DFT results

crystal & space group & case & theory & result \\
\hline
Hf2Sn2Se4Te3S & - & sheet & PBEsol & mean distance to the nearest neighbour 2.682 Å; height between the outermost atoms 3.397 Å; lattice constant a 7.490 Å; lattice constant b 13.70 Å; mean distance from Sn to its 6 nearest neighbours 2.813 Å \\
FeMoAs2 & Pmn21 & (100) surface, 6.7 Å film & PBE & mean distance to the nearest neighbour 2.398 Å; distance between the film's outermost nuclei 5.292 Å; shortest distance between two atoms 2.336 Å \\
(010) CaCd2C3N6 surface & C2/m & 5.3 Å film & r2SCAN & mean distance to the nearest neighbour 1.481 Å; distance between the film's outermost nuclei 3.606 Å; shortest distance between two atoms 1.222 Å \\
SnS2 & I-42d & (110) surface, 8.7 Å film & PBE & mean distance to the nearest neighbour 2.364 Å; distance between the film's outermost nuclei 8.489 Å; shortest distance between two atoms 2.229 Å \\
(010) GaAlNP surface & Cm & 8.7 Å film & PBEsol & mean distance to the nearest neighbour 1.999 Å; distance between the film's outermost nuclei 7.947 Å; shortest distance between two atoms 1.817 Å \\
TaN & P-62m & (10-10) surface, 16.5 Å film & PBEsol & mean distance to the nearest neighbour 2.075 Å; distance between the film's outermost nuclei 14.60 Å; shortest distance between two atoms 2.036 Å \\
MnP-type NiSi & Pnma & (100) surface, 7.6 Å film & LDA & mean distance to the nearest neighbour 2.247 Å; distance between the film's outermost nuclei 6.596 Å; shortest distance between two atoms 2.213 Å \\
alpha-GeSe & Pnma & sheet, 3 layers & rev-vdW-DF2 & mean distance to the nearest neighbour 2.568 Å; height between the outermost atoms 13.67 Å; mean spacing of the layers 5.524 Å \\
(100) TiNiSi surface & P4/nmm & 3.6 Å film & PBE & mean distance to the nearest neighbour 2.379 Å; distance between the film's outermost nuclei 2.083 Å; shortest distance between two atoms 2.296 Å \\
(111) Au surface & Fm-3m & 9.5 Å film & r2SCAN & mean distance to the nearest neighbour 2.904 Å; distance between the film's outermost nuclei 7.133 Å; shortest distance between two atoms 2.890 Å \\
(010) ordered Ga0.5Al0.5As surface & Cm & 4.0 Å film & PBEsol & mean distance to the nearest neighbour 2.406 Å; distance between the film's outermost nuclei 2.538 Å; shortest distance between two atoms 2.402 Å \\
(001) beta-RuP4 surface & P-1 & 18.6 Å film & PBEsol & mean distance to the nearest neighbour 2.212 Å; distance between the film's outermost nuclei 17.69 Å; shortest distance between two atoms 2.162 Å \\
(010) TiGe2 surface & Immm & 5.3 Å film & PBEsol & mean distance to the nearest neighbour 2.675 Å; distance between the film's outermost nuclei 3.652 Å; shortest distance between two atoms 2.654 Å \\
Ta2Ga3 & - & (100) film, about 10 Å thick ({310} on the underlying cubic axes), with Zn for the outermost Ga & PBE & mean distance to the nearest neighbour 2.712 Å; height between the outermost atoms 8.716 Å; distance from a replaced site to the nearest atom of the rest of the film 2.641 Å \\
γ-TeO2 & P212121 & (010) surface, 5.1 Å film & PBE & mean distance to the nearest neighbour 1.874 Å; distance between the film's outermost nuclei 4.330 Å; shortest distance between two atoms 1.810 Å \\
(11-20) CaPbS2 surface & R-3m & 4.1 Å film & PBEsol & mean distance to the nearest neighbour 2.655 Å; distance between the film's outermost nuclei 1.873 Å; shortest distance between two atoms 2.649 Å \\
Si3H & - & two-dimensional (2D) nanosheet, with F for the outermost H & PBEsol & mean distance to the nearest neighbour 1.988 Å; height between the outermost atoms 10.25 Å; distance from a replaced site to the nearest atom of the rest of the film 1.627 Å \\
(001) B1 TaC surface & - & 13.4 Å film & PBE & mean distance to the nearest neighbour 2.184 Å; distance between the film's outermost nuclei 11.34 Å; shortest distance between two atoms 2.080 Å \\
(100) PrOCl surface & P4/nmm & 3.9 Å film & LDA & mean distance to the nearest neighbour 2.420 Å; distance between the film's outermost nuclei 3.069 Å; shortest distance between two atoms 2.208 Å \\
(110) CoNiSi4 surface & I41/amd & 7.6 Å film & PBE & mean distance to the nearest neighbour 2.325 Å; distance between the film's outermost nuclei 5.844 Å; shortest distance between two atoms 2.291 Å \\
(11-20) SnGe2SeTe2 surface & P3m1 & 6.3 Å film & PBEsol & mean distance to the nearest neighbour 2.652 Å; distance between the film's outermost nuclei 4.164 Å; shortest distance between two atoms 2.562 Å \\
ε-Cu3Sb & Pmmn & (100) surface, 6.4 Å film & PBE & mean distance to the nearest neighbour 2.583 Å; distance between the film's outermost nuclei 4.908 Å; shortest distance between two atoms 2.483 Å \\
(001) MoAl12 surface & Im-3 & 3.8 Å film & PBEsol & mean distance to the nearest neighbour 2.668 Å; distance between the film's outermost nuclei 2.733 Å; shortest distance between two atoms 2.649 Å \\
(001) B1 KF surface & - & 10.6 Å film & PBEsol & mean distance to the nearest neighbour 2.622 Å; distance between the film's outermost nuclei 7.934 Å; shortest distance between two atoms 2.618 Å \\